First-principles data

rev-vdW-DF2 predicts that the band of the twist of CH2 bonded to C and N (mixed with the rock of CH3 bonded to C; the lower in wavenumber of 2 such; one mode per cell) at the reacting site before the step (O)2Hf(NEtMe)2* + H2O → (O)2Hf(NEtMe)(OH)* + HNEtMe (earlier: Hf(NEtMe)4 binds at O-H and loses NEtMe as HNEtMe, then the grafted group loses NEtMe as HNEtMe to another O-H) on a-SiO2 (4.1 OH/nm²) (A_cell = 1.5 nm²) (remark: not checked against measurements; one small patch, and a learned potential made the glass) has an infrared intensity (per cell, field normal to the surface) of 0.1 km/mol.
DD-PBE0 on HSE06 geometries gives the Sn_Hf–Zr_Hf center in baddeleyite-type HfO2 (charge -1, spin 1/2, about C1 symmetry, nucleus: Sn with 6 O at 2.07 to 2.36 Å, part of the defect and with the most spin) (remark: this charge is never the stable one; the isotropic part lacks core polarization) an isotropic ¹¹⁹Sn hyperfine coupling a of -25472 MHz and an axial ¹¹⁹Sn hyperfine coupling b (A∥ = a + 2b) of -67.3 MHz.
HSE predicts that the point defect Ta_Hf in ordered Hf0.5Zr0.5O2 in Pc (polar orthorhombic phase, Hf and Zr in alternate (001) planes, charge -1, spin 1, about C1 symmetry, nucleus: Ta with 7 O at 2.11 to 2.30 Å, part of the defect and with the most spin) (remark: transition-metal guests' couplings missed their lab check; the orbital term is left out, and may be large; the isotropic part lacks core polarization; in a test radical the isotropic part was over 25% off the all-electron value) has an axial ¹⁸¹Ta hyperfine coupling b (A∥ = a + 2b) of 15.6 MHz.
PBEsol ΔSCF on r2SCAN+rVV10 geometries gives a Cl atom (bonded to Ge, and to Ir of the surface; one of 3 alike) of intact adsorbed GeCl4 on uncovered (111) face of iridium (θ = 0.98 nm⁻²) (remark: not checked against measurements; partly dissociated, with a bond stretched by over 18%; at best metastable, as a reacted form is lower) a core-level Cl 2p3/2 binding-energy shift (relative to Cl bonded to Ge in gaseous GeCl4, after adding the adsorbate-free surface's work function) of -2.93 eV.
HISS + transition-state theory with r2SCAN prefactors predicts that oxygen vacancy in amorphous Ga–Zn–O (Ga:Zn = 2:1) (sample #2, 168 atoms) (remark: a learned potential made the glass; not checked against measurements) has a log10 of the diffusivity's Arrhenius prefactor in cm²/s (charge +2, 100 to 400 °C) of -0.2.
rev-vdW-DF2 predicts that H(ads) on NiAl(110) with mixed Al–Ni termination and 22.4 Ni(ads) per nm² already present (lateral cell area: 0.94 nm²) has a shortest bond from adsorbate H to surface Ni of 1.69 Å.
r²SCAN predicts that Na migration by the interstitial mechanism in TaN in P-62m (remark: not checked against measurements; may not be converged with the cell's size) has a solution energy at the highest saddle (against bulk Na) of 11.18 eV.
HSE06 ΔSCF on r2SCAN geometries predicts that an O atom (neighbours Ga at 1.86 Å (which has 4 O), Zn at 1.92 Å (4 O), In at 2.16 Å (6 O); 2.36 Å from the defect) at interstitial H (charge -1; as H on metal; nearest metals Zn at 1.6 Å, Ga at 1.8 Å, Zn at 2.9 Å, Ga at 3.0 Å and Ga at 3.3 Å) in amorphous In-Ga-Zn-O (In:Ga:Zn = 1:1:2) (remark: not checked against measurements; a learned potential made the glass; usually not the lowest form at this charge; includes a lasting rearrangement of the glass; without the cell's charged background, about 0.2 eV higher per unit of positive charge) has a core-level O 1s binding-energy shift (relative to its element's mean in the defect-free film) of -1.08 eV.